Simulation summary

At the PBE+D4 level, the point defect Te_{Hg}⁰ in trigonal HgZnTe2 [P3m1] (36-atom simulation cell) shows a calculated gap between filled and empty levels of 0.033 eV. At the HSE06 level, the point defect Te_{Bi}⁰ in a sheet of Bi2Sb2SeTe5 (20-atom simulation cell) shows a calculated gap between filled and empty levels of 0.000 eV. According to RPBE, a neutral Ge vacancy (site 6 of 6) in Ge5Si [R3] (24-atom cell) has a calculated gap between filled and empty levels of 0.000 eV. At the LDA level, the point defect Va_{Bi}⁰ (site 1 of 3) in triclinic BiSbTe3 [P1] (30-atom simulation cell) shows a calculated gap between filled and empty levels of 0.000 eV. At the rev-vdW-DF2 level, a neutral S vacancy (next to 3 Mo) in MoWS4 [P-6m2] (24-atom cell) shows a calculated gap between filled and empty levels of 0.145 eV. According to PBE, InGa5As6 [Cm] has a calculated gap between filled and empty levels of 0.000 eV. According to PBEsol, chalcopyrite CuInS2 has a calculated gap between filled and empty levels of 0.020 eV. At the GFN1-xTB (tight binding) level, the point defect Mg_{Si} (site 2 of 3) in tetragonal GeSi5 [I-4m2] (1 of 25 replaced) shows a calculated gap between filled and empty levels of 0.000 eV. At the HSE06 level, the point defect Va_{Ge}⁰ (site 8 of 8) in monoclinic SnSi3Ge4 [Cm] (48-atom simulation cell) shows a calculated gap between filled and empty levels of 0.000 eV, a net spin moment of the cell of 0.001 μB and a largest spin moment on one atom of 0.000 μB. At the LDA level, the point defect P_{Se} in trigonal WMoSeSTe2 [P3m1] (1 of 4 replaced) shows a calculated gap between filled and empty levels of 0.000 eV. At the PBE+D3(BJ) level, In3AlNP3 [Amm2] shows a calculated gap between filled and empty levels of 0.000 eV. At the PBE level, the point defect Va_{Si}⁰ (site 1 of 9) in rhombohedral GeSi9 [R3m] (30-atom simulation cell) shows a calculated gap between filled and empty levels of 0.000 eV. According to HSE06@PBE, the point defect Va_{Se}⁰ (site 4 of 4) in trigonal Cd3SSe2 [P3m1] (36-atom simulation cell) has a calculated gap between filled and empty levels of 1.681 eV. According to PBEsol, the point defect Cu_{Pd} in tetragonal ZrTiPd2Sn2 [P-4m2] (Cu doping level: 25%) has a calculated gap between filled and empty levels of 0.000 eV. At the PBE level, a neutral Li-on-In antisite in LiInTe2 [P3m1] (36-atom cell) (remark: doubtful: the moment doesn't fit the electron count, so bands are partly filled on this k-mesh) shows a calculated gap between filled and empty levels of 0.000 eV. According to HSE06+D3(BJ), Ga substituting for Al (3-fold site) in Al2NP [P3m1] (under -0.5% of biaxial strain in the (0001) plane (on the ordered crystal's own axes), 1 in 18) has a calculated gap between filled and empty levels of 0.000 eV.